Simulation summary

When CsPbIBr2 in Cmc21 is calculated with HSE06, the E_f is -1.4 eV per atom.

We ran r2SCAN+D4 on Al2NAs in R-3m (remark: doubtful: it includes the strain energy of another functional's geometry) and found that its E_f is -0.2 eV per atom.

When Ti5Ga in Cmmm is calculated with r2SCAN, the E_f is -0.2 eV per atom.

When Sn5C2Ge3 in R3m is calculated with PET-OMAD-S (machine-learned potential), the E_f is 0.5 eV per atom.

We ran PBEsol on K2MgPbI6 in Fm-3m and found that its E_f is -1.2 eV per atom.

We ran MACE-MPA-0 (machine-learned potential) on PbRhO3 in P6_3/mmc and found that its E_f is -0.9 eV per atom.

When Ba2ZrGeO6 in P4/mmm is calculated with HSE06, the E_f is -2.9 eV per atom.

We ran PET-OMAD-S+D3(BJ) (machine-learned potential) on K2Li2HfSe4 in C2/m and found that its E_f is -1.4 eV per atom.

We ran RPA@PBEsol on Fe7Pb in I4/mmm (remark: doubtful: it includes the strain energy of another functional's geometry) and found that its E_f is 0.1 eV per atom.

We ran r2SCAN-L on FeInSi2 in Cmcm (remark: doubtful: it includes the strain energy of another functional's geometry) and found that its E_f is 0.1 eV per atom.

We ran r2SCAN on TaRuAgAl in F-43m and found that its E_f is -0.1 eV per atom.

When LaFCl2 in P6_3/mmc is calculated with SevenNet-l3i5+D3(BJ) (machine-learned potential), the E_f is -3.1 eV per atom.